Computed values

With DFT-PBEsol, we obtain for LiNa₂Sb (Fm3̄m, No. 225) (remark: doubtful: the cell and its end members may not have kept one structure) an enthalpy of mixing ΔH_mix from the Fm3̄m end members Li₃Sb and Na₃Sb of 107.2 meV per atom.

With DFT-r2SCAN, we obtain for Pd5CdP (P4/mmm) (on the lattice of Pd5GaP) a near-Fermi-level density of states (DOS, window half-width ≈ 0.2 eV) of 0.310 states/eV per atom.